Simulation summary

With GW (G0W0@r2SCAN), we obtain for Li₃As (trilithium arsenide) (P6₃/mmc, hexagonal) a calculated band gap of 1.44 eV. Calculations on a (0 1 0) slab of C₂NTi₃ (Immm, orthorhombic) (t_film = 10.6 Å) with PBEsol yield a work function of 3.81 eV. Calculations on a (1 0 0) slab of CuGaNSr (P4/nmm, tetragonal) (t_film = 11.2 Å) with rev-vdW-DF2 yield a work function of 2.89 eV. With PET-OMat-S (machine-learned potential), we obtain for S_Se (site 2 of 3) in PdSe₆Ta₂ (C2/m, monoclinic) (substituted fraction x = 1/18) (remark: doubtful: it includes the strain energy of another functional's geometry) a substitution energy of -0.24 eV. Calculations on CuAgSnS2Se (P21) with revTPSS (remark: doubtful: it includes the strain energy of another functional's geometry) yield an energy of mixing from Ag2SnS2Se and Cu2SnS2Se in the Cmc21 structure of -0.706 meV/atom. Calculations on a (11-20) slab of CuGaZr (P-6m2, hexagonal) (t_film = 8.3 Å) with PBEsol (remark: doubtful: the cells may differ in a second way, such as a distortion that only some of them made, so their differences needn't come from the stated change) yield a work function of 4.38 eV. Calculations on Hf_Nb (14-fold site) in Mo₃Nb₄W₂ (P-3m1, trigonal) (substituted fraction x = 1/16) with HSE06 yield a substitution energy of 0.55 eV. Calculations on a (0 0 1) slab of Ca₂O₅W (C2, monoclinic) (t_film = 5.4 Å) with HSE06 yield a calculated band gap of 4.81 eV. Calculations on the (001) surface of Au6CuAl2 (Fmmm) (18.6 Å film) with PET-OMat-S (machine-learned potential) yield a surface energy of 0.89 J/m2. With PBEsol+SOC, we obtain for a (1 1 1) slab of L12 uranium trialuminide (t_film = 4.9 Å) (remark: not the ground state) a work function of 3.75 eV. With r2SCAN, we obtain for neutral v_Sr in GaSrY (P4/nmm, tetragonal) (24-atom host supercell) a density of states within about 0.4 eV of the Fermi level of 0.803 states/eV per atom. Calculations on neutral Arᵢ in AgAuCa₆ (I4/mmm, tetragonal) (32 atoms per supercell, pure elements as reference) with LDA (remark: doubtful: it includes the strain energy of another functional's geometry) yield a formation energy of 1.77 eV. Calculations on Ni_Pt (site 1 of 4) in GePt₉Ti₂ (P4/mmm, tetragonal) (substituted fraction x = 1/18) with PBEsol yield a density of states within about 0.4 eV of the Fermi level of 0.581 states/eV per atom. Calculations on CsPdTe (C2/m) with PBEsol yield an elastic Debye temperature of 114.0 K. Calculations on Cl₂F₂La₂Se (R-3m, rhombohedral) with MS-PBEl yield an electron effective mass of 1.04 m_e. With MS0, we obtain for AuLa₂Pd₄Sb₃ (C222, orthorhombic) a density of states within about 0.4 eV of the Fermi level of 0.427 states/eV per atom. Calculations on Fe₅ScTa₄ (P4/mmm, tetragonal) with PET-OMat-S (machine-learned potential) (remark: without LO-TO splitting) yield a highest zone-center phonon of 275 cm-1. With LDA (VWN), we obtain for a (0001) slab of MoPd₂ (R-3m, rhombohedral) (t_film = 20.2 Å) (remark: doubtful: it includes the strain energy of another functional's geometry) a surface energy of 1.52 J/m2. With r2SCAN+rVV10, we obtain for AuCoNa₂O₄ (Amm2, orthorhombic) (remark: not the ground state) a formation energy of -1.17 eV/atom. Calculations on a (1 0 0) slab of RuSi₃Th (I4mm, tetragonal) (t_film = 6.3 Å) with r2SCAN+SOC yield a surface energy of 1.53 J/m2. With LDA, we obtain for neutral v_N (site 3 of 5) in Al₄AsGa₂N₅ (Cm, monoclinic) (24-atom host supercell) a density of states within about 0.4 eV of the Fermi level of 0.129 states/eV per atom. With HSE06, we obtain for a (1 0 0) slab of Ge₂MnNiSr (I-4m2, tetragonal) (t_film = 8.3 Å) a work function of 3.87 eV. Calculations on neutral P_Al (site 2 of 6) in Al₃NP₂ (P3m1, trigonal) (36 atoms per supercell, pure elements as reference) with PBEsol yield a formation energy of 1.98 eV. Calculations on Ga_In (site 3 of 6) in AsIn₆Sb₅ (P1, triclinic) (substituted fraction x = 1/18) with PET-OMAD-S (machine-learned potential) yield a substitution energy of -0.11 eV. Calculations on a thin (10-10)-oriented layer of GdPdSb (roughly 8 Å in thickness, outermost Pd sites occupied by Pt) with r2SCAN yield a calculated band gap of 0.00 eV. With r2SCAN, we obtain for N_O (site 1 of 2) in AcBiCd₂O₆ (R3, rhombohedral) (substituted fraction x = 1/18) a net spin moment of the cell of 1 μB and a largest spin moment on one atom of 0.771 μB. Calculations on the (10-10) surface of Tl2ZrF6 (P-3m1) (5.3 Å film) with HSE06 yield a calculated band gap of 6.48 eV. With HSE06, we obtain for Sn substituting for Pb (next to 5 S and 1 Se) in Pb3S2Se (P4/mmm) (1 in 12) (remark: doubtful: the cells may differ in a second way, such as a distortion that only some of them made, so their differences needn't come from the stated change) a calculated widest gap near the Fermi level of 0.754 eV and a calculated gap between filled and empty levels of 0.754 eV. Calculations on Br₄Cl₂Cs₂Po (I4/mmm, tetragonal) with PBEsol (remark: without LO-TO splitting) yield a highest zone-center phonon of 254 cm-1. Calculations on TaNb2C3 (P4/nmm) with HSE06 yield a calculated band gap of 0.00 eV. With SevenNet-0 (machine-learned potential), we obtain for Cd_Li in K₅LiSb₂ (R-3m, rhombohedral) (substituted fraction x = 1/4) a substitution energy of -0.13 eV. Calculations on In₂MnNiO₆ (P2₁/c, monoclinic) with r2SCAN yield a magnetic moment of 0.50 μB/atom.